We ran r2SCAN+D3(BJ) on Se in Cmcm and found that its maximum zone-centre phonon frequency ω_max of the modelled cell is 396.2 cm-1.

When vacancy-ordered double perovskite TiRb2Cl6 in Fm-3m is calculated with r2SCAN+D3(BJ), the maximum zone-centre phonon frequency ω_max of the modelled cell is 333.3 cm-1.

We ran HSE06+D3 on Au2Al2Se3S in Pm and found that its maximum zone-centre phonon frequency ω_max of the modelled cell is 472.1 cm-1 and its mixing energy relative to AuAlS2 and AuAlSe2 in the Pccm structure is 1.171 meV/atom.

When rutile HfO2 is calculated with SevenNet-0 (machine-learned potential), the maximum zone-centre phonon frequency ω_max of the modelled cell is 736.3 cm-1.

When PtSnZr2Se4Te4 in Cm is calculated with r2SCAN+D3(BJ), the maximum zone-centre phonon frequency ω_max of the modelled cell is 253.2 cm-1 and the mixing energy relative to ZrPtSe2Te2 and ZrSnSe2Te2 in the Pm structure is 10.46 meV/atom.

When Ga2Ag2SSe3 in C2 is calculated with PET-OMAD-S (machine-learned potential), the maximum zone-centre phonon frequency ω_max of the modelled cell is 326.3 cm-1.

We ran HSE06 on MnO in R3m (constrained to the CoO lattice) and found that its maximum zone-centre phonon frequency ω_max of the modelled cell is 590.1 cm-1 and its maximum local spin moment is 4.062 Bohr magnetons. Experimentally, unstrained MnO (Fm-3m) has an ordered moment of 4.58 μB (for Mn).

We ran MACE-MPA-0 (machine-learned potential) on Ag4Ge2TeS5 in Cm and found that its maximum zone-centre phonon frequency ω_max of the modelled cell is 362.9 cm-1 and its mixing energy relative to Ag2GeS3 and Ag2GeTe3 in the Cmc21 structure is 5.704 meV/atom.

We ran HSE06 on AuYSrSe3 in Cmcm and found that its maximum zone-centre phonon frequency ω_max of the modelled cell is 192.0 cm-1.

We ran HSE06 on BaSrBi2O2Se3 in Cm and found that its maximum zone-centre phonon frequency ω_max of the modelled cell is 559.5 cm-1 and its mixing energy relative to Sr2Bi2O2Se3 and Ba2Bi2O2Se3 in the C2/m structure is 4.046 meV/atom.

We ran PBEsol on VCu2LiSeS3 in Cm and found that its maximum zone-centre phonon frequency ω_max of the modelled cell is 471.0 cm-1, its mixing energy relative to LiCu2VSe4 and LiCu2VS4 in the P-42m structure is -2.023 meV/atom, its G_VRH is 13.50 GPa, its Young's modulus E in the Hill approximation is 34.84 GPa, its Hill-averaged Poisson ratio is 0.290 and its longitudinal acoustic velocity (polycrystalline average) is 3.604 km s⁻¹.

When NbOI2 in C2/m is calculated with r2SCAN+D3(BJ), the maximum zone-centre phonon frequency ω_max of the modelled cell is 264.1 cm-1.